With DFT-r2SCAN, we obtain for Y2P [P4/nmm] a B0 of 78 GPa.
With PET-OMAD-S (machine-learned potential), we obtain for Zn2BaP2 [P-3m1] a B0 of 62 GPa.
With DFT-PBEsol, we obtain for RhMnHf2 [P4/mmm] a B0 of 194 GPa.
With MACE-MPA-0 (machine-learned potential), we obtain for Cr2SnC [R3m] a B0 of 107 GPa.